Crystal, Symmetry, System, Functional, Remark, Result
TiMg2GeO6, #146, at a pressure of 20 GPa, GLLB-SC, doubtful, orientationally averaged effective hole mass (harmonic average) 1.549 m_e
Sc5InN6, Cmmm, +1.5% shear strain between [100] and [001], DFT (LDA), doubtful: the gap is so narrow that the bands may be inverted, orientationally averaged effective hole mass (harmonic average) 0.356 m_e
Ga2YLaO6, #155, -, DFT-PBEsol, doubtful, orientationally averaged effective hole mass (harmonic average) 1.678 m_e
YIn3Sc4N8, #6, -, revTPSS, -, orientationally averaged effective hole mass (harmonic average) 0.587 m_e
AlInScN3, #156, -, DFT (LDA), -, orientationally averaged effective hole mass (harmonic average) 0.704 m_e
Ba2ZrPbO6, Fm-3m, -, DFT-PBEsol, doubtful, orientationally averaged effective hole mass (harmonic average) 1.203 m_e
MoZrO5, #107, at a pressure of 8 GPa, DFT-PBEsol, doubtful, orientationally averaged effective hole mass (harmonic average) 1.577 m_e
InGaSTe, Pmn21, +3% uniaxial strain along [100], revPBE+D3(BJ), -, orientationally averaged effective hole mass (harmonic average) 0.408 m_e
TiHfSr2O6, #99, -, PBE+rVV10L, -, orientationally averaged effective hole mass (harmonic average) 1.341 m_e
Li2SbNbO6, #148, -, DFT-PBE, -, orientationally averaged effective hole mass (harmonic average) 2.220 m_e
Ta3VO10, Pm, +3% biaxial strain in the (001) plane, DFT-PBEsol, -, orientationally averaged effective hole mass (harmonic average) 2.898 m_e; energy relative to the unstrained structure 18.18 meV/atom; average of the two in-plane principal stresses (tension taken as positive) 7.097 GPa
GeBi4Te7, #164, "under biaxial strain of +3% in the (0001) plane, other dimensions fixed", rev-vdW-DF2, -, orientationally averaged effective hole mass (harmonic average) 0.134 m_e; energy relative to the unstrained structure 15.33 meV/atom; average of the two in-plane principal stresses (tension taken as positive) 2.349 GPa
YLa3O6, #8, "under biaxial strain of +2% in the (001) plane, other dimensions fixed", DFT-PBEsol, doubtful, orientationally averaged effective hole mass (harmonic average) 2.323 m_e
NaScF4, R-3m, -, LDA (VWN), doubtful, orientationally averaged effective hole mass (harmonic average) 2.552 m_e
In2Pb2O5, #46, -, DFT-PBE, -, orientationally averaged effective hole mass (harmonic average) 1.326 m_e
Li3CsS2, #164, (0001)-plane biaxial strain: -2%, r²SCAN+SOC, -, orientationally averaged effective hole mass (harmonic average) 2.554 m_e